PET-OMat-S (machine-learned potential) run on CuRh₂V in Ama2, orthorhombic finished: G_VRH = 84.93 GPa, Young's modulus (Voigt–Reuss–Hill average) = 225.1 GPa, polycrystalline Poisson's ratio ν (Hill average) = 0.325, longitudinal sound speed in the polycrystalline material = 5.721 km s⁻¹, polycrystalline transverse sound velocity = 2.912 km s⁻¹, Debye temperature ΘD from the average sound velocity = 410.3 K
PET-OMat-S (machine-learned potential) run on SnNi₆V in P4/mmm, tetragonal finished: G_VRH = 79.96 GPa, Young's modulus (Voigt–Reuss–Hill average) = 208.9 GPa, elastic stiffness coefficient c11 = 260.9 GPa, elastic stiffness coefficient c12 = 140.1 GPa, elastic stiffness coefficient c13 = 142.3 GPa, elastic stiffness coefficient c33 = 249.1 GPa
PET-OMat-S (machine-learned potential) run on Ga₄Zn₃Y in P4/mmm, tetragonal finished: G_VRH = 23.37 GPa, Young's modulus (Voigt–Reuss–Hill average) = 62.45 GPa, elastic stiffness coefficient c11 = 87.91 GPa, elastic stiffness coefficient c12 = 39.55 GPa, elastic stiffness coefficient c13 = 54.46 GPa, elastic stiffness coefficient c33 = 109.4 GPa
PET-OMat-S (machine-learned potential) run on CrV₂Nb₃ in Cmmm, orthorhombic finished: G_VRH = 14.40 GPa, Young's modulus (Voigt–Reuss–Hill average) = 42.04 GPa, max. Γ phonon freq. (computed cell) = 254.8 1/cm, polycrystalline Poisson's ratio ν (Hill average) = 0.460, longitudinal sound speed in the polycrystalline material = 5.028 km s⁻¹, polycrystalline transverse sound velocity = 1.370 km s⁻¹
PET-OMat-S (machine-learned potential) run on Ba2Sr2Zn in P4/mmm finished: G_VRH = 6.14 GPa, Young's modulus (Voigt–Reuss–Hill average) = 15.88 GPa, elastic stiffness coefficient c11 = 20.61 GPa, elastic stiffness coefficient c12 = 9.22 GPa, elastic stiffness coefficient c13 = 7.73 GPa, elastic stiffness coefficient c33 = 24.85 GPa
PET-OMat-S (machine-learned potential) run on ZnCuPtSr in R3m, rhombohedral finished: G_VRH = 23.03 GPa, Young's modulus (Voigt–Reuss–Hill average) = 60.19 GPa, elastic stiffness coefficient c11 = 123.0 GPa, elastic stiffness coefficient c12 = 60.72 GPa, elastic stiffness coefficient c13 = 15.23 GPa, elastic stiffness coefficient c33 = 72.60 GPa
PET-OMAD-S (machine-learned potential) run on W₂VHf in F-43m, cubic finished: G_VRH = 49.69 GPa, Young's modulus (Voigt–Reuss–Hill average) = 137.6 GPa, elastic stiffness coefficient c11 = 271.3 GPa, elastic stiffness coefficient c12 = 161.2 GPa, elastic stiffness coefficient c44 = 46.40 GPa, polycrystalline Poisson's ratio ν (Hill average) = 0.384
PET-MAD-S 1.6 (machine-learned potential) run on Mo₅Ta₃ in P4/mmm, tetragonal finished: G_VRH = 92.85 GPa, Young's modulus (Voigt–Reuss–Hill average) = 238.8 GPa, elastic stiffness coefficient c11 = 330.2 GPa, elastic stiffness coefficient c12 = 112.4 GPa, elastic stiffness coefficient c13 = 117.7 GPa, elastic stiffness coefficient c33 = 319.6 GPa
PET-OMat-S (machine-learned potential) run on AuNi₄Hf in F-43m, cubic finished: G_VRH = 88.95 GPa, Young's modulus (Voigt–Reuss–Hill average) = 230.9 GPa, elastic stiffness coefficient c11 = 291.3 GPa, elastic stiffness coefficient c12 = 140.2 GPa, elastic stiffness coefficient c44 = 99.21 GPa, polycrystalline Poisson's ratio ν (Hill average) = 0.298
SevenNet-0 (machine-learned potential) run on CdHgIn2F10 in P-1 finished: G_VRH = 12.63 GPa, Young's modulus (Voigt–Reuss–Hill average) = 32.47 GPa, polycrystalline Poisson's ratio ν (Hill average) = 0.286, longitudinal sound speed in the polycrystalline material = 2.861 km s⁻¹, polycrystalline transverse sound velocity = 1.567 km s⁻¹, Debye temperature ΘD from the average sound velocity = 202.7 K
MACE-MPA-0 (machine-learned potential) run on Cu₃WTi₄ in P4/mmm, tetragonal finished: G_VRH = 45.75 GPa, Young's modulus (Voigt–Reuss–Hill average) = 122.3 GPa, elastic stiffness coefficient c11 = 168.1 GPa, elastic stiffness coefficient c12 = 119.2 GPa, elastic stiffness coefficient c13 = 103.8 GPa, elastic stiffness coefficient c33 = 141.6 GPa
PET-OMat-S (machine-learned potential) run on Bi₂CdTe₂Se₂ in C2, monoclinic finished: G_VRH = 9.21 GPa, Young's modulus (Voigt–Reuss–Hill average) = 23.99 GPa, polycrystalline Poisson's ratio ν (Hill average) = 0.302, longitudinal sound speed in the polycrystalline material = 2.189 km s⁻¹, polycrystalline transverse sound velocity = 1.167 km s⁻¹, Debye temperature ΘD from the average sound velocity = 120.9 K
PET-MAD-S 1.6+D3(BJ) (machine-learned potential) run on GaFrS₂ in C2/c, monoclinic finished: G_VRH = 8.78 GPa, Young's modulus (Voigt–Reuss–Hill average) = 22.83 GPa, polycrystalline Poisson's ratio ν (Hill average) = 0.300, longitudinal sound speed in the polycrystalline material = 2.585 km s⁻¹, polycrystalline transverse sound velocity = 1.382 km s⁻¹, Debye temperature ΘD from the average sound velocity = 144.4 K
PET-OMat-S (machine-learned potential) run on Zn₂MnBa₂Sb₂O₂ in I4/mmm, tetragonal finished: G_VRH = 27.17 GPa, Young's modulus (Voigt–Reuss–Hill average) = 69.16 GPa, elastic stiffness coefficient c11 = 103.3 GPa, elastic stiffness coefficient c12 = 54.87 GPa, elastic stiffness coefficient c13 = 31.30 GPa, elastic stiffness coefficient c33 = 53.50 GPa
SevenNet-0 (machine-learned potential) run on ordered ZnPbSe₀.₅S₁.₅ in Pm, monoclinic finished: G_VRH = 11.24 GPa, Young's modulus (Voigt–Reuss–Hill average) = 30.93 GPa, polycrystalline Poisson's ratio ν (Hill average) = 0.377, longitudinal sound speed in the polycrystalline material = 3.108 km s⁻¹, polycrystalline transverse sound velocity = 1.383 km s⁻¹, Debye temperature ΘD from the average sound velocity = 158.0 K
PET-OMat-S (machine-learned potential) run on SnHgSeTe in P3m1, trigonal finished: G_VRH = 5.47 GPa, Young's modulus (Voigt–Reuss–Hill average) = 15.33 GPa, elastic stiffness coefficient c11 = 43.93 GPa, elastic stiffness coefficient c12 = 39.44 GPa, elastic stiffness coefficient c13 = 14.45 GPa, elastic stiffness coefficient c33 = 28.57 GPa